Simulation summary

Formula	Space group	Functional	Frequency of the lowest-lying optical mode [cm⁻¹]	Highest Γ-point phonon frequency including LO–TO splitting [cm⁻¹]	Na vibrational wavenumber (in phase with its own images) [cm⁻¹]
KNaCl2	Imma	r²SCAN+rVV10	45	251	126